Calculated properties

Pd7Cd (space group No. 225) by PET-MAD-S 1.6 (machine-learned potential) (remark: without LO-TO splitting) => maximum zone-center phonon frequency (no LO-TO splitting) 223 cm^-1
Sn3TeS2Se3 (space group No. 156) by HSE06+D3(BJ) => theoretical band-gap energy 0.00 eV
Cd2Mg2SeTe3 (space group No. 160) by PBEsol0+SOC => theoretical minimum vertical band gap 2.243 eV
HfSn4Se10 (space group No. 164) by r²SCAN => theoretical minimum vertical band gap 1.202 eV
AlB2-type YSi2, uniaxial strain ε = +1.2% along [1-100] by SevenNet-0 (machine-learned potential) => wavenumber of the lowest-lying optical phonon at the Brillouin zone centre (negative if imaginary) -53.57 cm^-1
CaMg2Se2S (space group No. 44) by r²SCAN => avg. distance from Se to its 6 NNs 2.803 Å
Fe2PtPd (space group P4/mmm), +2.4% biaxial strain in the (001) plane by PBEsol (remark: without LO-TO splitting) => maximum zone-center phonon frequency (no LO-TO splitting) 243 cm^-1
BiRhCl6 (space group No. 5) by LDA (remark: doubtful: it includes the strain energy of another functional's geometry) => ΔHf -0.98 eV per atom